LaIn2Ga2 in #139
functional: r2SCAN meta-GGA
Drude plasma energy ħΩ_p: 5.27 eV
rms electron group velocity at E_F: 7.86 ×10⁵ m/s
ρλ: 14.9 ×10⁻¹⁶ Ω m²
min. plasma freq.: 4.83 eV
plasma frequency along the direction where it is highest: 6.05 eV
ρλ product along the best axis: 11.2 ×10⁻¹⁶ Ω m²

Mn3Ni7Ge2 in #139
functional: r2SCAN meta-GGA
Drude plasma energy ħΩ_p: 4.24 eV
rms electron group velocity at E_F: 4.42 ×10⁵ m/s
ρλ: 16.0 ×10⁻¹⁶ Ω m²
min. plasma freq.: 3.68 eV
plasma frequency along the direction where it is highest: 4.50 eV
ρλ product along the best axis: 13.8 ×10⁻¹⁶ Ω m²

Ca2BiPtO6 in #14
functional: r2SCAN meta-GGA
Drude plasma energy ħΩ_p: 0.45 eV
rms electron group velocity at E_F: 1.38 ×10⁵ m/s
ρλ: 361 ×10⁻¹⁶ Ω m²
min. plasma freq.: 0.37 eV
plasma frequency along the direction where it is highest: 0.50 eV
ρλ product along the best axis: 293 ×10⁻¹⁶ Ω m²

LiTl3Sb2Se6 in C2/m
functional: r2SCAN+rVV10
Drude plasma energy ħΩ_p: 2.72 eV
rms electron group velocity at E_F: 4.28 ×10⁵ m/s
ρλ: 30.2 ×10⁻¹⁶ Ω m²
min. plasma freq.: 2.27 eV
plasma frequency along the direction where it is highest: 2.99 eV
ρλ product along the best axis: 25.0 ×10⁻¹⁶ Ω m²

La2YScBi4 in #10
functional: r2SCAN+rVV10
Drude plasma energy ħΩ_p: 1.62 eV
rms electron group velocity at E_F: 5.24 ×10⁵ m/s
ρλ: 102 ×10⁻¹⁶ Ω m²
min. plasma freq.: 1.55 eV
plasma frequency along the direction where it is highest: 1.75 eV
ρλ product along the best axis: 89.2 ×10⁻¹⁶ Ω m²

CaMn6As4 in #187
functional: r2SCAN meta-GGA
Drude plasma energy ħΩ_p: 0.85 eV
rms electron group velocity at E_F: 2.21 ×10⁵ m/s
ρλ: 166 ×10⁻¹⁶ Ω m²
min. plasma freq.: 0.53 eV
plasma frequency along the direction where it is highest: 1.27 eV
ρλ product along the best axis: 80.1 ×10⁻¹⁶ Ω m²

V2MoSe6 in #12
functional: r2SCAN+rVV10
Drude plasma energy ħΩ_p: 0.81 eV
rms electron group velocity at E_F: 1.92 ×10⁵ m/s
ρλ: 159 ×10⁻¹⁶ Ω m²
min. plasma freq.: 0.40 eV
plasma frequency along the direction where it is highest: 1.16 eV
ρλ product along the best axis: 84.2 ×10⁻¹⁶ Ω m²

La2Au5Al8Si2 in #65
functional: r2SCAN meta-GGA
Drude plasma energy ħΩ_p: 4.57 eV
rms electron group velocity at E_F: 6.54 ×10⁵ m/s
ρλ: 16.7 ×10⁻¹⁶ Ω m²
min. plasma freq.: 2.88 eV
plasma frequency along the direction where it is highest: 5.23 eV
ρλ product along the best axis: 13.2 ×10⁻¹⁶ Ω m²

Y2Sc2Sn2O in #139
functional: r2SCAN meta-GGA
Drude plasma energy ħΩ_p: 2.25 eV
rms electron group velocity at E_F: 2.91 ×10⁵ m/s
ρλ: 30.3 ×10⁻¹⁶ Ω m²
min. plasma freq.: 2.06 eV
plasma frequency along the direction where it is highest: 2.34 eV
ρλ product along the best axis: 28.4 ×10⁻¹⁶ Ω m²

SrCaLa2In4 in #166
functional: r2SCAN meta-GGA
Drude plasma energy ħΩ_p: 4.19 eV
rms electron group velocity at E_F: 5.89 ×10⁵ m/s
ρλ: 17.4 ×10⁻¹⁶ Ω m²
min. plasma freq.: 4.15 eV
plasma frequency along the direction where it is highest: 4.20 eV
ρλ product along the best axis: 17.4 ×10⁻¹⁶ Ω m²

Y5Cu2Zn in #140
functional: r2SCAN meta-GGA
Drude plasma energy ħΩ_p: 2.28 eV
rms electron group velocity at E_F: 2.05 ×10⁵ m/s
ρλ: 20.8 ×10⁻¹⁶ Ω m²
min. plasma freq.: 2.20 eV
plasma frequency along the direction where it is highest: 2.33 eV
ρλ product along the best axis: 20.3 ×10⁻¹⁶ Ω m²

Ti6FeS2 in #189
functional: r2SCAN meta-GGA
Drude plasma energy ħΩ_p: 3.01 eV
rms electron group velocity at E_F: 2.75 ×10⁵ m/s
ρλ: 15.8 ×10⁻¹⁶ Ω m²
min. plasma freq.: 2.01 eV
plasma frequency along the direction where it is highest: 4.37 eV
ρλ product along the best axis: 7.54 ×10⁻¹⁶ Ω m²

CsNaMnS3 in #63
functional: r2SCAN+rVV10
Drude plasma energy ħΩ_p: 1.04 eV
rms electron group velocity at E_F: 2.16 ×10⁵ m/s
ρλ: 109 ×10⁻¹⁶ Ω m²
min. plasma freq.: 0.26 eV
plasma frequency along the direction where it is highest: 1.73 eV
ρλ product along the best axis: 42.1 ×10⁻¹⁶ Ω m²

Nb12Pt3In in Pmmm
functional: r2SCAN meta-GGA
Drude plasma energy ħΩ_p: 2.37 eV
rms electron group velocity at E_F: 1.80 ×10⁵ m/s
ρλ: 17.9 ×10⁻¹⁶ Ω m²
min. plasma freq.: 2.10 eV
plasma frequency along the direction where it is highest: 2.69 eV
ρλ product along the best axis: 15.1 ×10⁻¹⁶ Ω m²

Sr6MgPd in #38
functional: r2SCAN meta-GGA
Drude plasma energy ħΩ_p: 2.12 eV
rms electron group velocity at E_F: 3.27 ×10⁵ m/s
ρλ: 38.2 ×10⁻¹⁶ Ω m²
min. plasma freq.: 1.88 eV
plasma frequency along the direction where it is highest: 2.34 eV
ρλ product along the best axis: 32.2 ×10⁻¹⁶ Ω m²

ZrMnAl2 in #63
functional: r2SCAN meta-GGA
Drude plasma energy ħΩ_p: 3.07 eV
rms electron group velocity at E_F: 4.69 ×10⁵ m/s
ρλ: 27.2 ×10⁻¹⁶ Ω m²
min. plasma freq.: 2.64 eV
plasma frequency along the direction where it is highest: 3.46 eV
ρλ product along the best axis: 22.3 ×10⁻¹⁶ Ω m²